Calculated properties

Compound, Case, Functional, Remark, Result
amorphous 1:3:2 indium-gallium-zinc oxide, "Zn atom (bonded to 4 O; 3.68 Å from the defect) at interstitial H (charge -1; as H on metal; nearest metals Ga at 1.6 Å, Zn at 2.3 Å, Zn at 2.4 Å, Ga at 2.7 Å and Zn at 3.1 Å)", HSE06 on r2SCAN geometries, such values missed their lab check; a learned potential made the glass; usually not the lowest form at this charge, ⁶⁷Zn quadrupolar coupling constant C_Q 27.6 MHz
amorphous Ga-Zn-O with Ga:Zn = 1:5, "Zn atom (bonded to 4 O; 3.75 Å from the defect) at an O vacancy holding one H (charge -1; as H on metal; the missing O was bonded to 4 Zn; nearest metals Zn at 1.6 Å, Zn at 1.7 Å, Zn at 1.7 Å, Zn at 2.2 Å and Zn at 3.5 Å)", DFT-r2SCAN, "such values missed their lab check; a learned potential made the glass; metals trap two of the electrons, and in HSE06 such forms are almost never as stable as charge +1", ⁶⁷Zn quadrupolar coupling constant C_Q 20.3 MHz; asymmetry parameter η of the electric field gradient tensor 0.46
amorphous In-Zn-O with In:Zn = 1:2, "Zn atom (bonded to 3 O and 1 H; to 4 O without the defect; 2.00 Å from the defect) at an O vacancy holding one H (charge +1; as H on metal; the missing O was bonded to 4 Zn; nearest metals Zn at 1.8 Å, Zn at 1.8 Å, Zn at 2.0 Å, Zn at 2.4 Å and Zn at 3.1 Å)", LAK on r2SCAN geometries, such values missed their lab check; a learned potential made the glass, ⁶⁷Zn quadrupolar coupling constant C_Q 47.4 MHz
low-density amorphous structure of InGaZnO4 at 5.24 grams per cubic centimetre, "Zn atom (bonded to 5 O; to 4 O without the defect; 3.78 Å from the defect) at an O vacancy holding one H (charge -1; as H on metal; the missing O was bonded to 2 In and 1 Zn; nearest metals In at 1.5 Å, In at 1.8 Å, Zn at 2.1 Å, Ga at 3.3 Å and Zn at 3.5 Å)", LAK on r2SCAN geometries, "such values missed their lab check; a learned potential made the glass; it may ionize in a larger cell; metals trap two of the electrons, and in HSE06 such forms are almost never as stable as charge +1", ⁶⁷Zn quadrupolar coupling constant C_Q -21.6 MHz